{"compound": "(2×2) phase of fcc-site O on Ir(111) at 1/4 ML coverage", "system": "surface Ir atom (bonded to H and 9 Ir, and to Si of the adsorbate; 1.1 Å below the adsorbate-free surface's top heavy atom; one of 2 alike) beside reacted SiH3 (split into Si (on Ir and O), OH (with O from the slab, with no bond to the surface) and 2 × H (on Ir)), areal coverage of 0.98 per square nanometer", "method": "r²SCAN ΔSCF on r²SCAN+rVV10 geometries", "remark": "its lab check passed, but had no case like this; other products may be lower", "core-level Ir 4f7/2 binding energy (from the Fermi level, calibrated to one measured line) [eV]": 60.68, "core-level Ir 4f7/2 binding-energy shift (relative to the substrate's own line) [eV]": -0.13, "initial-state part of the Ir 4f7/2 shift (relative to the substrate's own line) [eV]": -0.42, "final-state (screening) part of the Ir 4f7/2 shift (relative to the substrate's own line) [eV]": 0.29}
{"compound": "gaseous (1,5-cyclooctadiene)(ethylcyclopentadienyl)iridium (Ir(EtCp)(cod))", "system": "Ir atom (bonded to 9 C), molecule in isolation", "method": "PBEsol ΔSCF on r²SCAN+rVV10 geometries", "remark": "its lab check passed, but lacked some of these elements; its calibration, in a metal, may not carry over; less sure for a transition metal in a compound", "core-level Ir 4f7/2 binding energy (from the vacuum level, calibrated to one measured line) [eV]": 66.44}